Calculated properties

Calculations on the polar Pca2₁ phase of HfO$_2$ with 6.25 cat.% Mn and compensating vacancies on 3.12% of O sites (zero stress, one Hf$_{30}$Mn$_2$O$_{62}$ special quasirandom structure (SQS)) with r2SCAN+rVV10 yield a mean Bader charge on Mn atoms of 1.50 e, a mean Bader charge on Hf atoms of 2.72 e and a mean Bader charge on O atoms of -1.37 e. Calculations on the reaction Al(C2H5)* + F* + Zn(C2H5)2(g) → Al(C2H5)2* + ZnF(C2H5)(g) at the added Al atom (originally bonded to 5 F) on α-AlF3(01-12) with one added AlF3 unit (1.92 nm² cell) with RPBE//r2SCAN+rVV10 (remark: not checked against measurements; a state may be metastable) yield a ΔE$_{rxn}$ for the ligand-uptake step of 1.24 eV. With transition-state theory on rev-vdW-DF2//r2SCAN+rVV10, we obtain for MoCl5 adsorbed on a full inhibitor layer of bis(dimethylamino)dimethylsilane (bound by SiMe2(NMe2)2 + H* → SiC4H12N* + C2H7N; 2.1 per nm²), less one molecule per cell, on amorphous SiO2 with 4.1 OH per nm² (1.45 nm² cell) (remark: not checked against measurements; a better pose may have been missed; one patch of a glass that a learned potential made; the reference layer relaxed to a lower form; the slab has a lower form; with estimated vibrations) an Arrhenius activation energy for molecular desorption (400 °C) of 0.64 eV, a log10[k$_{des}$,mol (s⁻¹)] at 250 °C of 11.3 and a log10[k$_{des}$,mol (s⁻¹)] at 400 °C of 12.8. Calculations on the reaction Ru(cyclo[C(CHCH3)CHCHCHCH])* → Ru* + cyclo[C(CHCH3)CHCHCHCH]* on Al-terminated RuAl(100) precovered with 7.4 Al per nm² (1.07 nm² cell) with r2SCAN+rVV10//rev-vdW-DF2 (remark: this method puts whole depositions too far uphill; an adsorbed state may be short-lived) yield a Δ$_r$E for separately adsorbed species of 1.27 eV.